First-principles data

HfCl4 adsorbed on a full inhibitor layer of octylphosphonic acid (bound by OctPO3H2 + OH* → PC8H17O3* + H* + H2O; 5.0 per nm²), less one molecule per cell, on a-HfO2 (6.7 OH/nm²) (1.19 nm² cell) was studied in r²SCAN+rVV10 (remark: one patch of a glass that a learned potential made; the reference layer relaxed to a lower form), where its shortest distance from the molecule's Cl to the surface's H equals 2.42 angstrom, its shortest Hf–O distance between the molecule and an inhibitor (Hf in the molecule, O in the inhibitor) equals 2.11 angstrom, its Hf height of the precursor above the pristine layer's top heavy atom equals -8.8 angstrom and its net Bader charge of the adsorbed molecule equals -0.08 e.